We ran TASK on r²SCAN geometries on MgZnO2, Pmc2₁ phase, with 6.25% of Mg replaced by Ge (1.3 × 10^21 cm^-3) (ordered-alloy model without spin-orbit coupling, periodic arrangement of neutral dopant atoms, undoped bulk r2SCAN cell dimensions) (remark: not checked against measurements) and found that its ΔE_CBM (doped minus undoped, host cores aligned) is 0.332 eV, its retained spectral weight at the conduction band minimum (CBM) is 80 % and its Ge character of the CBM is 7.7 %. When the reaction Ru(PhEt)(chd)* → Ru(PhEt)* + chd* on Ru(10-15) precovered with 5.9 NH per nm² (1.69 nm² cell, PhEt: ethylbenzene, chd: 1,3-cyclohexadiene) is calculated with r²SCAN+rVV10//rev-vdW-DF2 (remark: the same calculation in rev-vdW-DF2 missed its lab check on clean surfaces' barriers; a bond is so stretched that an adsorbate may be little more than its pieces; the layer rearranges into a higher form than its reference, and a lower one may exist; an adsorbate's ring lies on the surface, and has nearly left its metal; it may split as it lands; the search may have missed a lower arrangement of the layer; no saddle, as the path falls straight to the products), the proposed-path barrier height above the adsorbed initial state is 0.03 eV. When B substituting for C next to Mg substituting for Si in 4H-silicon carbide (4H polytype, charge -1, on the C site with 4 Si at 1.89 Å and the Si site with 4 C at 1.89 to 1.90 Å, atom: B with 3 Si at 1.91 to 1.92 Å and 1 Mg at 2.31 Å, part of the defect) is calculated with r²SCAN ΔSCF (remark: such values missed their lab check, which had only other elements), the B 1s initial-state CLS vs. B_Si (q = -1) is -1.42 eV. We ran r²SCAN on interstitial hydrogen near the 4H-SiC(0001)/Al2O3 interface (2.4 Å past interface 2 into amorphous Al2O3 on the 4H-SiC(000-1) C face, bonds to 1 O when charged +1, to 2 Al when charged -1) (remark: one site in one model; shallow levels aren't counted; its depth differs with its charge) and found that its favoured charge state with the Fermi energy at the 4H-SiC VBM is 1 e and its stable charge state at the CBM of 4H-SiC is -1 e. When Be-doped polar orthorhombic HfO2 (Pca2₁) with Be on 3.12% of cation sites and charge-compensating vacancies on 1.56% of O sites (uniform switching with polar-spacer interchange, (111) film, ε_biax = -2%, one quasirandom Hf31BeO63 cell) is calculated with r²SCAN+rVV10, the volume per cation at the transition state is 32.86 Å3 and the theoretical band-gap energy (at the transition state) is 4.67 eV. We ran PBE0-D3(BJ)//ωB97X-D3(BJ) on the vapor-phase ligand metathesis of SiBr(CH3)3 with Al(CH3)3 giving Si(CH3)4 and Al(CH3)2Br (remark: not checked against measurements) and found that its enthalpy change of the reaction at 298 K is -62.4 kJ mol⁻¹. When the reaction Ti(C6H6)2(g) + 14 H2(g) + 2 SiH4(g) → TiSi2(s) + 12 CH4(g) is calculated with RPBE//rev-vdW-DF2 (remark: this method missed its lab check, putting depositions too far uphill), the reaction energy (electronic) is -16.01 eV, the Gibbs free energy of reaction at 200 °C and 1 bar partial pressure of each gas is -10.99 eV, the Gibbs free energy of reaction at 300 °C and 1 bar partial pressure of each gas is -10.49 eV and the Gibbs free energy of reaction at 400 °C and 1 bar partial pressure of each gas is -9.95 eV. We ran harmonic transition-state theory on rev-vdW-DF2 on dissociation of adsorbed Ni(CH2CHCH2)2 into adsorbed Ni(CH2CHCH2)(CH2CCH2) and adsorbed H on Ni-terminated δ-Ni2Si(100), axes ordered b < a < c, at a N(CH3)2 precoverage of 2.9 nm⁻² (periodic surface cell of 1.05 square nanometres) (remark: this method missed its lab check on clean surfaces' barriers; the layer rearranges into a higher form than its reference, and a lower one may exist; may be too fast, as any rise to the separated fragments isn't counted) and found that its log10(sr) at 300 °C, with sr the reactive sticking coefficient without blocking by the layer is -0.1. When the recoil ejection of F from the surface of (110) surface of tungsten, initially bare, with 14.2 fluorine atoms added per square nanometer (primary knock-on atom F in the topmost position, 2 F–W bonds to the slab, directed along the normal toward vacuum, 0.85 nm² cell, 0 K) is calculated with PBEsol on r²SCAN geometries (remark: the same calculation in r2SCAN missed its lab check on differences between elements' cohesive energies), the energy cost of removing a neutral fluorine atom with all atomic positions fixed is 5.59 eV. We ran LAK ΔSCF on r²SCAN geometries on a Zn atom (neighbours O at 1.92, 2.00 and 2.12 Å; H at 1.63 Å; nearest metal Ga at 2.93 Å; 1.64 Å from the defect) at an O vacancy with one H 3.8 Å away (charge -1; as H on metal; the missing O was bonded to 1 In, 1 Ga and 2 Zn; the metals nearest to the vacant site are Zn at 1.6 Å, In at 1.6 Å, Zn at 2.1 Å, Zn at 2.4 Å and Ga at 2.9 Å) in amorphous In-Ga-Zn oxide (In:Ga:Zn = 1:1:4) (remark: not checked against measurements; a learned potential made the glass; it may ionize in a larger cell; metals trap two of the electrons, and in HSE06 such forms are almost never as stable as charge +1; without the cell's charged background, about 0.2 eV higher per unit of positive charge) and found that its Zn 2p chemical shift in binding energy, referenced to the average of all Zn sites in the defect-free film is 0.62 eV. We ran ωB97M-V/SMD//B3LYP-D4 on the second transition state in the aqueous cleavage of the Ge-O bond of GeF3-OSi(OH)3 (a cluster model of a silicate of Ge) by HF2⁻ (3 further explicit waters, etchant at 1 mol/L, associative path; at this point: Ge-O forms) and found that its Ge-O Wiberg bond order (bond to the leaving group) is 0.71, its IAO-derived charge of the germanium center is 1.91 e, its intrinsic atomic orbital (IAO) charge of the departing oxygen is -0.98 e and its WBI(Ge–O, forming) is 0.04. When Ge substituting for Al next to Ge substituting for Al in wurtzite aluminum nitride (charge 0, atom: N with 1 Ge at 1.81 Å and 3 Al at 1.85 to 2.00 Å, 1.8 Å from the defect) is calculated with PBEsol ΔSCF on r²SCAN geometries (remark: such values missed their lab check), the N 1s core-electron binding energy shift (ΔCEBE) relative to the pristine lattice is -0.64 eV. When P4̅m2 InAlP2 with C at 1.4×10²¹ cm⁻³ on 6.25% of P sites (ordered-alloy model without spin-orbit coupling, periodic arrangement of neutral dopant atoms, undoped bulk r2SCAN cell dimensions) is calculated with LAK on r²SCAN geometries (remark: the same calculation in HSE06 missed its lab check), the theoretical ΔEg (undoped host, same hole density, jellium background) is 0.048 eV, the m*_opt (undoped host + jellium, same hole concentration) is 0.740 m_e and the unscreened ħω_p (undoped host, same hole concentration in jellium) is 1.59 eV. When SiH3CH3/CoSi(100) (Co/Si termination, Cp precoverage 1.9 nm⁻²) (periodic surface cell of 1.56 square nanometres) is calculated with optB88-vdW//rev-vdW-DF2 (remark: the same calculation in rev-vdW-DF2 missed its lab check on clean surfaces; it may split as it lands; the clean surface's cell may differ in width), the change in adsorption energy relative to the clean surface (positive = weaker binding) is -0.06 eV. When the reaction O-SiHCl2* + H2O2 → O-SiCl2(OH)* + H2O (oxidant's insertion; following O-H* + SiHCl3 → O-SiHCl2* + HCl; the grafted Si is bonded to one O of the surface) on α-cristobalite SiO2(101) with 4.9 single silanols per nm² (1.63 nm² cell) is calculated with transition-state theory on HSE06-D3(BJ)//r²SCAN+rVV10 (remark: not checked against measurements; a lower path may exist), the log10 reaction rate (s⁻¹ per free site, from the gas, 1 Torr, 100 °C) is -7.4, the log10 reaction rate (s⁻¹ per free site, from the gas, 1 Torr, 200 °C) is -5.7, the log10 reaction rate (s⁻¹ per free site, from the gas, 1 Torr, 300 °C) is -4.5, the log10 reaction rate (s⁻¹ per free site, from the gas, 1 Torr, 400 °C) is -3.7, the log10 k for the surface reaction of the adsorbed reactant (k in s⁻¹, 100 °C) is -4.6 and the log10 k for the surface reaction of the adsorbed reactant (k in s⁻¹, 200 °C) is -1.2. We ran RPBE//rev-vdW-DF2 on SiH2I adsorbed on Si-terminated tetragonal WSi2(112) precovered with 5.6 I per nm² (1.24 nm² cell) (remark: the same calculation in rev-vdW-DF2 missed its lab check on clean surfaces; the surface itself rearranges; the layer rearranges into a higher form than its reference, and a lower one may exist; an adsorbed state may be short-lived; the layer has a lower arrangement that the search missed; may include a further rebuilding of the surface) and found that its formation energy taking SiH4(g), HI(g) and H2(g) as reference states is 0.75 eV and its change in adsorption energy relative to the clean surface (positive = weaker binding) is 1.91 eV. When a substitutional Al impurity next to interstitial O in α-germanium (minimum-energy configuration at every charge state) is calculated with r²SCAN, the charge-state -1 relaxation volume, Fermi level pinned to the valence band edge is 15.7 Å3, the relaxation volume (charge state -1, electron reservoir at the CBM) is 8.3 Å3, the minimum dE_f/dε over defect orientations for biaxial tensile strain in the (001) plane, q = -1, EF at the VBM is -93 meV/%, the maximum dE_f/dε over defect orientations for biaxial tensile strain in the (001) plane, q = -1, EF at the VBM is -91 meV/%, the dE_f/dε for uniaxial stress ∥ [110] (ε > 0 in tension, q = -1, EF = E_VBM, min. over orientations) is -80 meV/% and the max. dE_f/dε over orientations (uniaxial stress ∥ [110], tensile ε > 0, q = -1, EF = E_VBM) is -11 meV/%. When an antiparallel bilayer of H-WTe2 on ZrS2 in AbC BaB stacking (stacking written from the bottom layer up, anion sites capitalized, lattice mismatch fully accommodated by strain) is calculated with LDA (remark: not checked against measurements; rough, as the gap is nearly or fully closed), the E_VBM − E_vac (top side) is -5.031 eV and the conduction band edge Ec relative to the vacuum level on the upper side is -5.210 eV. When the reactant complex of the gas-phase oxidative addition Ir(MeCp) + Cl2 → Ir(MeCp)Cl2 (total spin 1) is calculated with ωB97X-D3(BJ), the length of the Cl-Cl bond cleaved in the reaction is 1.99 Å, the Mayer bond index of the scissile Cl–Cl bond is 1.08, the Ir···Cl separation for the shorter bond made in the reaction is 4.96 Å, the Mayer BO of the shorter Ir-Cl bond created by the reaction is 0.00, the r(Ir–Cl) for the longer of the bonds formed in the reaction is 6.88 Å and the Mayer bond order (MBO) of the longer Ir–Cl bond made in the reaction is 0.00. We ran rev-vdW-DF2 on the reaction Rh(hfac)(CO)2* → Rh(CO)2* + hfac* on Rh(111) precovered with 5.7 NH per nm² (1.57 nm² cell, hfac: hexafluoroacetylacetonate) (remark: the barrier may be too high, as the path starts above the reactants' lowest state) and found that its d(Rh–O) at the transition state for the bond being cleaved is 2.56 Å, its ν_imag of the transition state (magnitude, slab frozen) is 84 cm^-1, its net adsorbate charge at the transition state from Bader analysis is -1.03 e and its zero-point vibrational energy correction to the forward reaction barrier is -0.09 eV. We ran harmonic transition-state theory on r²SCAN+rVV10//rev-vdW-DF2 on the reaction MoBr4* → MoBr3* + Br* on Mo(110) precovered with 10.7 H per nm² (1.12 nm² cell) (remark: the same calculation in rev-vdW-DF2 missed its lab check on clean surfaces' barriers; any barrier to entering the layer is left out; may be too fast, as any rise to the separated fragments isn't counted) and found that its log10(sr) at 300 °C, with sr the reactive sticking coefficient without blocking by the layer is 0.0. When O_i near the a-HfO2/a-InGaZn4O7 interface (a-HfO2 side, 2.4 Å from interface 1, nearest neighbors 3 Hf and 1 O (q = +2), 4 Hf (q = -2)) is calculated with HISS (remark: one site in one model; includes a wider rearrangement of the stack; the defect moves or rebonds away from this site; not converged with the cell's size; its depth differs with its charge; the same calculation in HSE06 missed its lab check), the effective Hubbard correlation energy U of the defect at charge 0 is 2.82 eV. We ran HSE06 on r²SCAN geometries on 4H-SiC (P63mc) with Bi on 1.56% of the C sites (7.6×10²⁰ cm⁻³) (periodic array of neutral dopants, site beside 4 Si (hexagonal), at the undoped r2SCAN lattice, site symmetry 3m, no spin-orbit coupling) (remark: not checked against measurements; another form is close in energy, and other methods may prefer it; the valence band edge is ill-defined) and found that its theoretical mean energy of the in-gap impurity band above the valence band maximum is 0.33 eV, its theoretical in-gap impurity band minimum (energy above the VBM) is 0.11 eV, its theoretical high-energy edge of the impurity band in the forbidden gap, measured from the top of the valence band is 0.55 eV, its filling fraction of the dopant-induced band in the gap is 100 %, its Bi contribution to the impurity band in the band gap is 27 % and its total projected weight of the in-gap impurity states on Bi's neighbors is 13 %. We ran binary-encounter-Bethe (BEB) theory on G0W0 levels//ωB97X-D3(BJ) on gaseous BMe2(iPr) (name: isopropyldimethylborane) (remark: not checked against measurements) and found that its electron energy at the ionization cross section maximum is 71 eV. We ran r²SCAN with semicore states on an O atom (bonded to 2 In and 1 Ga at 1.82 to 2.18 Å) in amorphous In-Ga-Zn oxide (In:Ga:Zn = 3:2:1) (defect-free, quenched sample 8) (remark: such values missed their lab check; a learned potential made the glass) and found that its NQCC C_Q for ¹⁷O is 5.23 MHz. We ran HSE06 on Rh on Ga's site in β-Ga2O3 in C2/m (on the Ga site with 6 O neighbours at a mean 2.00 Å, net spin 1 μB at charge +1 and 0 μB at charge 0) (remark: the host also self-traps holes; such values missed their lab check) and found that its PL FWHM (0 K, hole capture, initial charge 0) is 0.51 eV. We ran HSE06 ΔSCF on r²SCAN geometries on a Ga atom (with a share of the trapped electrons; neighbours O at 1.88, 1.95 and 1.97 Å; nearest metal Ga at 2.41 Å; 2.88 Å from the defect) at interstitial H (charge -1; as a hydroxyl; nearest metals Ga at 2.5 Å, Zn at 2.5 Å, Ga at 2.6 Å, Ga at 2.7 Å and Ga at 2.9 Å) in a-Ga-Zn-O (cation ratio Ga:Zn = 5:1) (remark: not checked against measurements; a learned potential made the glass; metals trap two of the electrons; without the cell's charged background, about 0.2 eV higher per unit of positive charge) and found that its Ga 2p chemical shift in binding energy, referenced to the average of all Ga sites in the defect-free film is -0.44 eV. We ran ωB97M-V/SMD//B3LYP-D4 on HF2⁻ attack on Si(SiH3)3–Cl (molecular model of silicon after a halogen etch) in water with rupture of the Si–Cl bond (4 additional explicit H₂O, etchant at 1 mol L⁻¹, associative reaction path) (remark: this method missed its lab check) and found that its relative Gibbs energy of the pre-reactive complex (25 °C, separated reactants as zero) is 15.2 kJ mol⁻¹, its Gibbs free energy of the intermediate (adduct) relative to the separated reactants at 25 °C is -14.4 kJ mol⁻¹ and its Gibbs free energy of the product complex relative to the separated reactants at 25 °C is -24.5 kJ mol⁻¹. When the H-decorated V_O near the interface between the (001) face of monoclinic HfO2 and amorphous SiO2 (distance to interface 2 = 0.5 Å, in m-HfO2) is calculated with HISS (remark: one site in one model; not checked against measurements), the energy required to remove the H atom to a free neutral atom at fixed defect charge 0 is 2.29 eV, the energy required to remove the H atom to a free neutral atom at fixed defect charge -1 is 3.51 eV and the binding energy (positive if bound) relative to a free H atom (Fermi level at the CBM of monoclinic HfO2) is 3.49 eV. When an O atom (neighbours Ga at 1.96 Å (which has 5 O), Zn at 2.04 Å (4 O), In at 2.09 Å (5 O), In at 2.47 Å (6 O)) in amorphous InGaZnO4 (cooled at 3 K/ps) (defect-free, quenched sample 6, 1 eV broadening, energy scale calibrated to ZnO's measured peak) is calculated with LAK with a full core hole on r²SCAN geometries (remark: not checked against measurements; a learned potential made the glass), the O K-edge absorption cross section at the 1st of 2 peaks is 1.14 Mb and the σ_peak (O K-edge, 2nd of 2 peaks) is 0.75 Mb. We ran LAK on r²SCAN geometries on a Ga atom (bonded to 5 O at 1.86 to 2.14 Å) in a-In-Ga-O (cation ratio In:Ga = 1:2) (defect-free quenched configuration #5) (remark: such values missed their lab check; a learned potential made the glass; the sign means little, as η is near 1) and found that its ⁷¹Ga quadrupole coupling C_Q (eQV_zz/h) is 21.0 MHz. We ran PBEsol on rescaled r²SCAN geometries on C bound to the Ru vacancy in TiRu in Pm-3m (C with 1 Ru and 4 Ti neighbors, incl. vacancy formation, μ_C from diamond, μ_Ru from pure Ru) (remark: not checked against measurements) and found that its solution energy without ZPE correction is 3.15 eV.